First-principles data

With HSE06 hybrid DFT, we obtain for the neutral Si vacancy (site 3 of 3) in ZrCoSi$_{3}$ (space group Cmmm, orthorhombic) (50-atom cell, from the pure elements) (remark: doubtful: it includes the strain energy of another functional's geometry) a ΔE$_{f}$ of 2.8 eV. Calculations on a neutral Ga interstitial in Ba2GaSi3 (space group Fmmm) (24-atom cell) with WC yield a D(E) averaged from about 0.4 eV below to about 0.4 eV above E$_{F}$ of 0.528 states/eV per atom. Calculations on the (11-20) surface of BaCdOPo (space group P63mc) (6.7 Å film) with DFT (PBEsol) yield an electron affinity (EA) of 2.8 eV. With mBEEF, we obtain for ScCoBN (space group P4/nmm, tetragonal) a D(E) averaged from about 0.4 eV below to about 0.4 eV above E$_{F}$ of 0.316 states/eV per atom. With HISS, we obtain for the Gd$_{2}$Si$_{2}$O$_{7}$ (010) surface (space group P2$_{1}$/c, monoclinic) (16.5 Å film) an electron affinity (EA) of 1.6 eV. With r2SCAN+SOC, we obtain for neutral antisite vanadium on the Mo sublattice (next to 8 Mo) in VMo$_{8}$ (space group I4/mmm, tetragonal) (27-atom cell) a D(E) averaged from about 0.4 eV below to about 0.4 eV above E$_{F}$ of 0.565 states/eV per atom. Calculations on Ge2C (space group I-4m2) with DFT (PBEsol) (remark: doubtful: the average over energy may be far from the value at the Fermi level itself, and can even change the other way) yield a D(E) averaged from about 0.4 eV below to about 0.4 eV above E$_{F}$ of 0.103 states/eV per atom. With r2SCAN meta-GGA, we obtain for the neutral Sr vacancy in SrCa$_{2}$Pd$_{2}$ (space group P4/mbm, tetragonal) (30-atom cell) a D(E) averaged from about 0.4 eV below to about 0.4 eV above E$_{F}$ of 0.437 states/eV per atom. Calculations on the neutral Co vacancy in Mn$_{2}$CoGe (space group P4/mmm, tetragonal) (32-atom cell, from the pure elements) with r2SCAN meta-GGA (remark: doubtful: it includes the strain energy of another functional's geometry) yield a ΔE$_{f}$ of 1.0 eV. With SevenNet-0 (machine-learned potential), we obtain for BaNiSnGe2 (space group I4mm) (remark: without LO-TO splitting) a maximum zone-center phonon frequency (no LO-TO splitting) of 174 1/cm. With DFT-LDA, we obtain for Se substituting for Sb (next to 3 Cd and 1 Sb) in Cd3Tl2Sb3 (space group P-1) (1 in 12) a theoretical energy of the lowest unoccupied state relative to the highest occupied state of 0.000 eV. With r2SCAN+rVV10, we obtain for the neutral O vacancy (site 1 of 5) in Ba$_{2}$NiTe$_{4}$O$_{10}$Cl$_{2}$ (space group P$\bar{1}$, triclinic) (38-atom cell) a net spin magnetic moment per cell of 4 μ_B and a maximum local spin moment of 1.655 μ_B. Calculations on the neutral O vacancy (next to 1 Ti and 2 V) in TiVO$_{4}$ (space group Pnc2, orthorhombic) (24-atom cell) with r2SCAN meta-GGA yield a D(E) averaged from about 0.4 eV below to about 0.4 eV above E$_{F}$ of 0.240 states/eV per atom, a spin polarisation of the electronic states near the Fermi level of 99.45 %, a net spin magnetic moment per cell of 6 μ_B and a maximum local spin moment of 1.317 μ_B. With DFT (PBEsol), we obtain for the neutral Cu vacancy in CuAsO$_{4}$ (space group C2/c, monoclinic) (36-atom cell, from the pure elements) a ΔE$_{f}$ of 5.9 eV. Calculations on Se-site P (site 1 of 4) in In$_{3}$GaSe$_{4}$ (space group P$\bar{6}$m2, hexagonal) (1 in 24) with DSH yield a theoretical maximum bandgap in the neighbourhood of the Fermi energy of 0.630 eV and a maximum local spin moment of 0.222 μ_B. With r2SCAN meta-GGA, we obtain for Zr$_{3}$S (space group Cmcm, orthorhombic) a cell parameter a of 3.635 Å, a b lattice parameter of 10.17 Å, a lattice parameter c of 8.471 Å, a calculated density of 6.487 g/cm3, an average distance from each atom to its closest neighbor of 2.710 Å and a minimum interatomic distance of 2.670 Å. With r2SCAN meta-GGA, we obtain for the neutral Te vacancy (7-fold site) in SrTe$_{2}$ (space group Pnma, orthorhombic) (24-atom cell, Sr-rich) (remark: doubtful: the cells may differ in a second way, such as a distortion that only some of them made, so their differences needn't come from the stated change) a ΔE$_{f}$ of -0.6 eV. With r2SCAN0, we obtain for the neutral I vacancy (next to 2 Ag) in BaAgI$_{3}$ (space group C2/m, monoclinic) (30-atom cell) (remark: doubtful) a net spin magnetic moment per cell of 1 μ_B. Calculations on Cd substituting for Zn in Co3ZnC (space group Pm-3m) (25% Cd) with r2SCAN meta-GGA yield a D(E) averaged from about 0.4 eV below to about 0.4 eV above E$_{F}$ of 0.821 states/eV per atom, a spin polarisation of the electronic states near the Fermi level of -62.66 %, a net spin magnetic moment per cell of 15.51 μ_B and a maximum local spin moment of 1.309 μ_B. With vdW-DF2, we obtain for Zn-site Bi (site 3 of 4) in BeZn$_{4}$Te$_{5}$ (space group R3m, rhombohedral) (1 in 16) (remark: doubtful: the moment doesn't fit the electron count, so bands are partly filled on this k-mesh) a net spin magnetic moment per cell of 0.680 μ_B and a maximum local spin moment of 0.187 μ_B. With HSE06 hybrid DFT, we obtain for UMo$_{2}$O$_{6}$ (space group C2/m, monoclinic) (remark: doubtful) a theoretical energy band gap of 0.0 eV. With HSE06 hybrid DFT, we obtain for Sc substituting for Ru in L12 NbRu3 (space group Pm-3m) (1 in 24) (remark: doubtful: it includes the strain energy of another functional's geometry) a substitution energy of 0.1 eV. Calculations on Ta$_{2}$VMoC$_{2}$ (space group P3m1, trigonal) with r2SCAN+rVV10 yield a D(E) averaged from about 0.4 eV below to about 0.4 eV above E$_{F}$ of 0.406 states/eV per atom. With r2SCAN+SOC, we obtain for Y$_{4}$C$_{2}$Te (space group R$\bar{3}$m, rhombohedral) (remark: doubtful: it includes the strain energy of another functional's geometry) a formation energy of -0.8 eV/atom.